Calculated properties

HNMe2 adsorbed on Si(111), with one OH on each top Si atom, molecularly adsorbed at 0.87 per nm²; rev-vdW-DF2//r2SCAN+rVV10 (remark: not checked against measurements; an idealized termination); adsorption energy E_ads (negative = exothermic) -0.86 eV
CH3CH2I adsorbed on Rh(111) precovered with 9.9 CO per nm², 1.01 nm² cell; RPBE//rev-vdW-DF2 (remark: the same calculation in rev-vdW-DF2 missed its lab check on clean surfaces); E_ads (negative if bound) 0.79 eV; ΔE_ads relative to the clean surface (positive = weaker adsorption) 1.11 eV
CO on the (0001) face of β-Si3N4 with surface densities of 6.0 nm⁻² Cl and 6.0 nm⁻² NH, molecularly adsorbed at 0.67 per nm²; r2SCAN+rVV10 (remark: not checked against measurements); adsorption energy E_ads (negative = exothermic) -0.09 eV
RuOF4 adsorbed on the Ru(0001) surface precovered with 13.8 × 10^14 Al atoms/cm², simulation cell of 1.02 nm² in the surface plane; RPBE//rev-vdW-DF2 (remark: the same calculation in rev-vdW-DF2 missed its lab check on clean surfaces; an adsorbed state may be short-lived; it may split as it lands); E_ads (negative if bound) -6.35 eV; ΔE_ads relative to the clean surface (positive = weaker adsorption) -3.37 eV
CH3I surface species on NiSi(010) with Ni and Si in the outermost layer (axis lengths b < a < c); optB88-vdW//rev-vdW-DF2 (remark: the same calculation in rev-vdW-DF2 missed its lab check); E_ads (negative if bound) -0.68 eV; ΔE_form with CH4, HI and H2 gases as the energy reference -0.05 eV
O2 adsorbate on Cl-modified α-cristobalite SiO2(101) (Cl: 4.9 nm⁻²), molecularly adsorbed at 0.61 per nm²; HSE06-D3//r2SCAN+rVV10 (remark: not checked against measurements); adsorption energy E_ads (negative = exothermic) -0.09 eV
IrCl(CO)3 on the (111) surface of iridium precovered with 5.8 NH species per nm², simulation cell of 1.03 nm² in the surface plane; rev-vdW-DF2 (remark: this method missed its lab check on clean surfaces; a bond is so stretched that an adsorbate may be little more than its pieces; the layer rearranges into a higher form than its reference, and a lower one may exist); E_ads (negative if bound) -2.83 eV
atomic Cl adsorbed on Ru/Si-terminated CsCl-type RuSi(110) precovered with 3.1 PF3 per nm², simulation cell of 0.97 nm² in the surface plane; r2SCAN+rVV10//rev-vdW-DF2 (remark: the same calculation in rev-vdW-DF2 missed its lab check on clean surfaces); E_ads (negative if bound) -3.12 eV; ΔE_ads relative to the clean surface (positive = weaker adsorption) -0.05 eV
adsorbed Cl atom on the Si-terminated (110) surface of Mo3Si carrying 5.9 preadsorbed Si per nm², simulation cell of 1.35 nm² in the surface plane; RPBE//rev-vdW-DF2 (remark: the same calculation in rev-vdW-DF2 missed its lab check on clean surfaces); E_ads (negative if bound) -2.60 eV; ΔE_ads relative to the clean surface (positive = weaker adsorption) 0.27 eV
ZrCl4 on GaN(0001) with F:top-Ga = 3:4, molecularly adsorbed at 0.95 per nm²; r2SCAN+rVV10 (remark: not checked against measurements; the slab has an unscreened polarization field; a bond of the surface opens); adsorption energy E_ads (negative = exothermic) -3.09 eV
Al(CH3CH(CH2)CH3)3 adsorbed on Al/Sc-terminated Al3Sc(111) precovered with 2.0 acac per nm², 2.03 nm² cell, acac: acetylacetonate; RPBE//rev-vdW-DF2 (remark: the same calculation in rev-vdW-DF2 missed its lab check on clean surfaces); E_ads (negative if bound) 2.11 eV
Si2Cl6 adsorbed on Si-terminated PtSi(011) (b < a < c) precovered with 5.7 Cl nm⁻², simulation cell of 1.58 nm² in the surface plane; rev-vdW-DF2 (remark: this method missed its lab check on clean surfaces; the surface itself rearranges); E_ads (negative if bound) -0.33 eV; ΔE_ads relative to the clean surface (positive = weaker adsorption) 0.17 eV
Mo((CH3)3CN)2(N(CH3)2)2 adsorbed on Si-terminated tetragonal MoSi2(112) precovered with 4.8 CH3 per nm², simulation cell of 1.65 nm² in the surface plane; rev-vdW-DF2 (remark: this method missed its lab check on clean surfaces); E_ads (negative if bound) -0.58 eV
CO adsorbed on the Si-terminated (011) surface of MnP-type RhSi (axes b < a < c) with 6.3 Cl per nm² adsorbed beforehand, simulation cell of 1.58 nm² in the surface plane; r2SCAN+rVV10//rev-vdW-DF2 (remark: the same calculation in rev-vdW-DF2 missed its lab check on clean surfaces); E_ads (negative if bound) -1.64 eV; ΔE_ads relative to the clean surface (positive = weaker adsorption) -0.32 eV
AlCpCl2 adsorbed on Al-terminated NiAl(100); rev-vdW-DF2 (remark: this method missed its lab check; an adsorbate's ring lies on the surface, and has nearly left its metal; some starts fell apart, so it may be short-lived); E_ads (negative if bound) -3.23 eV; formation energy w.r.t. Al(s) + CH4(g) + HCl(g) + H2(g) 0.42 eV
NF3 adsorbed on fluorinated rutile SnO2(110), with 4.7 terminal F and 4.7 bridging F per nm², coverage 0.78 per nm², intact; RPBE-D3//r2SCAN+rVV10 (remark: not checked against measurements; depends on the slab's thickness); adsorption energy E_ads (negative = exothermic) -0.10 eV
Sn(NMe2)4 adsorbed on amorphous HfO2 with 6.7 F per nm², coverage 0.84 per nm², intact; ωB97M-V//r2SCAN+rVV10 (remark: not checked against measurements; one small patch, and a learned potential made the glass; the surface is metastable, as it has a lower form); adsorption energy E_ads (negative = exothermic) -3.03 eV
Cu(Me-amd) adsorbed on Al-terminated θ-CuAl2(001) precovered with 6.2 C2H5 per nm², 1.46 nm² cell, Me-amd: N,N'-dimethylacetamidinate; RPBE//rev-vdW-DF2 (remark: the same calculation in rev-vdW-DF2 missed its lab check on clean surfaces; the surface itself rearranges; the layer rearranges into a higher form than its reference, and a lower one may exist; the layer has a lower arrangement that the search missed); E_ads (negative if bound) 0.14 eV
SiMe2(NMe2)2 adsorbed on hydroxylated wurtzite ZnO(0001), with 5.6 bridging OH per nm², molecularly adsorbed at 0.92 per nm²; HSE06-D3//r2SCAN+rVV10 (remark: not checked against measurements; the slab has an unscreened polarization field; a bond of the surface opens); adsorption energy E_ads (negative = exothermic) -1.40 eV
Al/Ru-terminated RuAl(110) with adsorbed RuO3; optB88-vdW//rev-vdW-DF2 (remark: the same calculation in rev-vdW-DF2 missed its lab check; some starts fell apart, so it may be short-lived); E_ads (negative if bound) -5.44 eV; formation energy w.r.t. Ru(s) + H2O(g) + H2(g) 0.31 eV
Al(CH3)2Cl* on Al/Co-terminated CoAl(110) precovered with 3.3 CH2CHCH2/nm², simulation cell of 0.91 nm² in the surface plane; RPBE//rev-vdW-DF2 (remark: the same calculation in rev-vdW-DF2 missed its lab check on clean surfaces); E_ads (negative if bound) 0.23 eV